{"formula": "BiGaO3", "sg": "R3c", "case": "-2.25% biaxial strain in the (0001) plane", "xc": "PET-OMAD-S (machine-learned potential)", "strain energy Es [meV atom⁻¹]": 13.51, "avg. in-plane stress (+ = tension) [GPa]": -8.169}